Computed values

| compound | system | functional | remark | segregation energy from the film's middle (negative if favorable) [eV per Ba] |
|---|---|---|---|---|
| freestanding (100)-oriented ZrO$_{2}$ thin film 6 cation layers thick, cut from the ferroelectric orthorhombic Pca2_1 phase | polar axis ∥ c, uncapped, 1×2 cell, Zr-site Ba doping in the surface cation plane, 1 Ba and 1 O vacancy per 51 Å² | r2SCAN on r2SCAN+rVV10 geometries | the same calculation in r2SCAN+rVV10 missed its lab check; the doped film is only metastable | -2.597 |